Computed values

At the r2SCAN-D4//ωB97X-D3(BJ) level, the gas-phase dissociative electron attachment e⁻ + Si(allyl)Me3 → SiMe3 + allyl⁻ (remark: not checked against measurements) shows a minimum energy thermochemically required for the reaction at 0 K of 2.55 eV. At the r²SCAN level, the S-Sr pair (S_O–Sr_Hf) in monoclinic HfO₂ (charge +4, at a 3-fold site of O, C1 symmetry, local vibrational mode: the 2nd highest of 3, mainly a stretch of O-S) (remark: its lab check passed, but had no case like this) shows a Δω_harm (³²S → ³⁴S, defect S atom) of -9.1 cm-1 and a change in harmonic vibrational frequency on ¹⁸O labelling of one ¹⁶O lying 1.55 Å from the S of the defect of -27.3 cm-1. According to HSE06 on r2SCAN geometries, an In atom (bonded to 5 O; 3.90 Å from the defect) at an O vacancy (charge +2; the missing O was bonded to 1 In and 3 Zn; nearest metals Zn at 2.3 Å, Zn at 2.3 Å, Zn at 2.5 Å, In at 2.5 Å and Zn at 3.0 Å) in amorphous indium zinc oxide with an atomic In:Zn ratio of 1:1 (remark: such values missed their lab check, which had only other elements; a learned potential made the glass) has a ¹¹⁵In C_Q of 130 MHz. At the HSE06+rVV10 on r2SCAN+rVV10 geometries level, one rhodium atom on an unsupported 1T-ZrS₂ monolayer with two sulfur vacancies, one on each side, at the closest possible distance (where it lands, in a periodic sheet of 46 atoms) (remark: the spin state depends on the k-mesh) shows an ε_HOMO relative to E_vac on the atom's side of -5.24 eV and an E_LUMO vs. vacuum level on the side with the atom of -4.88 eV. At the LC-ωPBE-D3(BJ)/SMD//B3LYP-D4 level, the Sn-O bond-breaking step in wet etching of SnO₂ (modeled by the Sn(OH)₃-OSn(OH)₃ cluster) by liquid water (1 further explicit water, in pure water, hydrolysis) (remark: this method missed its lab check; the metal has fewer neighbors than in many solids, so may react far more easily than its film; the metal may hold too few waters; ωB97M-V's barriers on metals are below measured ones; forms with a further bridge, which can be much lower, were left out) shows a Gibbs free energy barrier at 25 °C (largest rise from the reactants or any preceding minimum) of 32.2 kJ mol⁻¹ and a log₁₀(k_TST/s⁻¹) per bond (pure H₂O, 25 °C) of 7.2. According to rev-vdW-DF2//r2SCAN+rVV10, the etch step *ReBr2 + *Br → ReBr3(g) (the Re is an adatom, and takes Br from the terrace) on Re(0001) with 3.8 Br per nm² on its terrace (1.05 nm² cell) (remark: not checked against measurements; other bonds change too) has an E_rxn to the adsorbed product state of 0.85 eV. According to r2SCAN+rVV10, a slab of hexagonal wurtzite Al₀.₇₅Sc₀.₂₅N(0001) in contact on both sides with the (0001) surface of short-circuited zirconium electrodes (8 cation planes thick, ordered alloy with zigzag chains of the rarer cation, hcp Zr strained to fit the film, single domain, at the interface that the polarization points away from) (remark: not checked against measurements; an interface reacted) has a distance between the film's outermost cation plane and the first electrode plane of 2.27 Å, an out-of-plane buckling of the electrode's atomic layer adjacent to the film of 0.08 Å, a Q_Bader/A of the electrode's nearer half of 16.81 e/nm², an average Bader charge of the film's outermost N atoms of -2.10 e and a maximum protrusion of film nitrogen beyond the film's outermost cations of 3.58 Å. At the rev-vdW-DF2 level, the reaction P2* → 2 P* on Si-terminated C54-TiSi2(111) (remark: not checked against measurements) shows an energy change of the surface reaction, each species adsorbed on its own of -0.16 eV. At the r²SCAN level, polar o-ZrO₂ with 6.25% of the cations replaced by Ti ((001) film at -1% biaxial strain, one quasi-random Zr30Ti2O64 cell, lowest unconstrained path found for polarization reversal in 32 formula units) (remark: not checked against measurements; the path passes a structure below both polar states) shows a polarisation switching barrier of 32.2 meV per formula unit. At the HSE06 level, free-standing 2H-WSe₂ monolayer with an adsorbed Li atom (remark: depends on the cell's size; not checked against measurements) shows an uncharged-defect formation energy (μ_Li from bulk bcc Li) of 0.50 eV. According to transition-state theory on rev-vdW-DF2//r2SCAN+rVV10, the reaction O-H* + Hf(NMe2)4 → O-Hf(NMe2)3* + HNMe2 (Hf(NMe2)4 = tetrakis(dimethylamido)hafnium) at a full inhibitor layer of butylphosphonic acid (bound by BuPO3H2 + OH* → PC4H10O3* + H2O; 4.5 per nm²), less one molecule per cell, on monoclinic ZrO₂(1̄11), hydroxylated (4.5 bridging OH per nm²) (1.33 nm² cell, gas at 10 Pa) (remark: not checked against measurements; a higher saddle may lie on the way; an unconfirmed saddle; the reference layer relaxed to a lower form; the separated products may be too high; with estimated vibrations) has a log10 of the site-normalised net rate (s⁻¹) at 150 °C, parallel reactions not considered of -21.6, a log10 of the site-normalised net rate (s⁻¹) at 250 °C, parallel reactions not considered of -19.0 and a log10 of the site-normalised net rate (s⁻¹) at 350 °C, parallel reactions not considered of -17.3. According to LDA, wurtzite GaN with Lu on 16.7% of the cation sites ((0001) film at +2% biaxial strain, one quasi-random Ga40Lu8N48 cell, lowest unconstrained path found for polarization reversal in 48 formula units) (remark: not checked against measurements) has a polarisation switching barrier of 86.7 meV per formula unit. According to rev-vdW-DF2//r2SCAN+rVV10, the etch step *AlCl + *Cl → AlCl2(g) (the Al is an adatom, and takes Cl from the terrace) on Al(111) with 5.4 Cl per nm² on its terrace (1.10 nm² cell) (remark: not checked against measurements; another form of the site takes a further ligand with no barrier) has an E_rxn to the adsorbed product state of -0.43 eV. At the ωB97X-D3(BJ) level, gaseous GaH3(NCMe)⁻ (doublet, anion of: (acetonitrile)trihydridogallium) shows a Ga partial atomic charge (Hirshfeld) of 0.15 e, a Hirshfeld atomic charge of each terminal H bound to the Ga centre of -0.21 e, a Hirshfeld charge on the acetonitrile ligand of -0.51 e, a Ga Hirshfeld spin population of 0.06, a Hirshfeld spin population of each monatomic H ligand on the central Ga of 0.01 and a Hirshfeld spin population on the acetonitrile ligand of 0.93. At the HSE06 level, a Mo interstitial in cubic Y₂O₃ (Ia3̄, #206) (with the pure elements as reservoirs) (remark: a lower state may be missing; an unsure finite-size correction; a hybrid suits this metal reservoir poorly; not checked against measurements) shows an E_form at the VBM (q = +6) of -8.49 eV. According to r2SCAN+rVV10 with HSE06 band edges, a Cr interstitial in α-SnO (in the growth that favours it most, with chemical potentials relative to the elements of -1.87 eV for Cr) (remark: an unsure finite-size correction; a lower state may be missing; the defect may not keep this charge in a larger cell; not checked against measurements) has an E_form at the VBM (q = +2) of 3.58 eV.